Compound  System  Theory  Remark  Result
gas-phase oxidative addition Pt(CH3)2(cod) + Cl2 → Pt(CH3)2(cod)Cl2  cod: 1,5-cyclooctadiene  PBE0-D3(BJ)//ωB97X-D3(BJ)  the same calculation in ωB97M-V missed its lab check on activation energies  activation enthalpy at 298 K (from separated reactants, singlet path) 87.7 kJ/mol
protolysis reaction Ga(CH3)3(g) + CH3CH(CH3)OH(g) → Ga(CH3CH(CH3)O)(CH3)2(g) + CH4(g)  -  ωB97M-V//ωB97X-D3(BJ)  this method missed its lab check on activation energies  activation enthalpy at 298 K (from separated reactants, singlet path) 29.4 kJ/mol
the gas-phase ligand exchange NbH3F2 + SiH4 → NbH4F + SiH3F  -  r²SCAN-D4//ωB97X-D3(BJ)  not checked against measurements; the saddle lies below the separated products  activation enthalpy at 298 K (from separated reactants, singlet path) 84.2 kJ/mol
protolytic elimination of C2H6 from Ga(C2H5)I2 + HI to form GaI3 in the gas phase  -  r²SCAN-D4//ωB97X-D3(BJ)  the same calculation in ωB97M-V missed its lab check on activation energies  activation enthalpy at 298 K (from separated reactants, singlet path) 29.0 kJ/mol
gas-phase reaction of copper N,N'-dimethylacetamidinate, Cu(Me-amd), with CH3 to form Cu(CH3NC(CH3)NCH2) and CH4  Me-amd: N,N'-dimethylacetamidinate  PW6B95-D3(BJ)//ωB97X-D3(BJ)  the same calculation in ωB97M-V missed its lab check on activation energies  activation enthalpy at 298 K (from separated reactants, doublet path) -38.6 kJ/mol
gas-phase proton-transfer ligand exchange between Si(CH3)3(N(CH3)2) and PH3 forming CH3N(CH3)Si(CH3)2PH2 + CH4  -  PBE0-D3(BJ)//ωB97X-D3(BJ)  the same calculation in ωB97M-V missed its lab check on activation energies  activation enthalpy at 298 K (from separated reactants, singlet path) 239.6 kJ/mol
gas-phase activation of CH3OH by Ir(Me-amd)(CO) to give the oxidative addition product IrH(Me-amd)(CH3O)(CO)  Me-amd: N,N'-dimethylacetamidinate  ωB97M-V//ωB97X-D3(BJ)  this method missed its lab check on activation energies  activation enthalpy at 298 K (from separated reactants, singlet path) -42.7 kJ/mol
formation of CoH(SiH3)2(PF3)3 from CoH(PF3)3 and Si2H6 by gas-phase oxidative addition  -  r²SCAN-D4//ωB97X-D3(BJ)  the same calculation in ωB97M-V missed its lab check on activation energies  activation enthalpy at 298 K (from separated reactants, singlet path) -36.2 kJ/mol
protolytic elimination of HF from AlF2I + HI to form AlFI2 in the gas phase  -  r²SCAN-D4//ωB97X-D3(BJ)  the same calculation in ωB97M-V missed its lab check on activation energies; the saddle lies below the separated products  activation enthalpy at 298 K (from separated reactants, singlet path) -16.2 kJ/mol
the gas-phase abstraction Ta((CH3)3CN)(N(CH3)2)3 + CH3 → Ta((CH3)3CN)(CH3NCH2)(N(CH3)2)2 + CH4  -  r²SCAN-D4//ωB97X-D3(BJ)  the same calculation in ωB97M-V missed its lab check on activation energies  activation enthalpy at 298 K (from separated reactants, doublet path) 17.3 kJ/mol
gas-phase addition RuO4 + SiCl(CH3)3 → RuO3(Si(CH3)3(O))Cl  -  PW6B95-D3(BJ)//ωB97X-D3(BJ)  not checked against measurements  activation enthalpy at 298 K (from separated reactants, singlet path) 131.1 kJ/mol
the gas-phase silylation Ti(CH3)Cl3 + Si2Cl6 → Ti(SiCl3)(CH3)Cl2 + SiCl4  -  PW6B95-D3(BJ)//ωB97X-D3(BJ)  not checked against measurements  activation enthalpy at 298 K (from separated reactants, singlet path) 183.8 kJ/mol
bimolecular gas-phase abstraction step NH2 + GeH4 → NH3 + GeH3  -  ωB97M-V//ωB97X-D3(BJ)  this method missed its lab check on activation energies  activation enthalpy at 298 K (from separated reactants, doublet path) 10.0 kJ/mol
gas-phase reaction Hf(MeCp)2(CH3)2 + SiH3OSiOSiH3 → Hf(Si(CH3)(OSiH3)2)(MeCp)2(CH3)  second reactant: a molecular model of a twofold Si, which is a silylene; surface modeled: silica  PBE0-D3(BJ)//ωB97X-D3(BJ)  not checked against measurements  activation enthalpy at 298 K (from separated reactants, singlet path) -26.6 kJ/mol
formation of Rh(C2H5)Cl3I from RhCl3 and CH3CH2I by gas-phase oxidative addition  -  r²SCAN-D4//ωB97X-D3(BJ)  the same calculation in ωB97M-V missed its lab check on activation energies; a ground state's spin is unsure; backside and radical paths weren't searched  activation enthalpy at 298 K (from separated reactants, singlet path) -24.4 kJ/mol
Hf(CH3O)3(HCHO) + OH abstraction channel of the gas-phase O + Hf(CH3O)4 reaction  -  r²SCAN-D4//ωB97X-D3(BJ)  the same calculation in ωB97M-V missed its lab check on activation energies; the saddle lies below the separated products  activation enthalpy at 298 K (from separated reactants, triplet path) -63.0 kJ/mol
the gas-phase ligand exchange SnH3(CH3) + BH3 → SnH4 + BH2CH3  -  ωB97M-V//ωB97X-D3(BJ)  not checked against measurements  activation enthalpy at 298 K (from separated reactants, singlet path) 35.7 kJ/mol
the gas-phase protolysis Mo(CH2CHCH2)Cp(CO)2 + (CH3)3CNH2 → Mo((CH3)3CNH)Cp(CO)2 + CH3CHCH2  -  r²SCAN-D4//ωB97X-D3(BJ)  the same calculation in ωB97M-V missed its lab check on activation energies  activation enthalpy at 298 K (from separated reactants, singlet path) 97.2 kJ/mol
gas-phase ligand exchange between ReF6 and Al(C2H5)3 to form Re(C2H5)F5 and Al(C2H5)2F  -  r²SCAN-D4//ωB97X-D3(BJ)  not checked against measurements; strong spin-orbit coupling is left out  activation enthalpy at 298 K (from separated reactants, doublet path) -16.8 kJ/mol
protolytic elimination of C2H6 from Ga(C2H5)2(OH) + H2O to form Ga(C2H5)(OH)2 in the gas phase  -  ωB97M-V//ωB97X-D3(BJ)  this method missed its lab check on activation energies  activation enthalpy at 298 K (from separated reactants, singlet path) 51.3 kJ/mol
gas-phase ligand exchange between SnCl4 and Ga(CH3)3 to form Sn(CH3)Cl3 and Ga(CH3)2Cl  -  PW6B95-D3(BJ)//ωB97X-D3(BJ)  not checked against measurements  activation enthalpy at 298 K (from separated reactants, singlet path) 11.8 kJ/mol
protolytic elimination of CH4 from SiCl2(CH3)2 + HCl to form SiCl3CH3 in the gas phase  -  PBE0-D3(BJ)//ωB97X-D3(BJ)  the same calculation in ωB97M-V missed its lab check on activation energies  activation enthalpy at 298 K (from separated reactants, singlet path) 168.8 kJ/mol
the gas-phase abstraction GeCl4 + GeH3 → GeCl3 + GeH3Cl  -  ωB97M-V//ωB97X-D3(BJ)  this method missed its lab check on activation energies  activation enthalpy at 298 K (from separated reactants, doublet path) 35.0 kJ/mol
the gas-phase ligand exchange TaF5 + SiCl(CH3)3 → TaClF4 + SiF(CH3)3  -  ωB97M-V//ωB97X-D3(BJ)  not checked against measurements  activation enthalpy at 298 K (from separated reactants, singlet path) 21.3 kJ/mol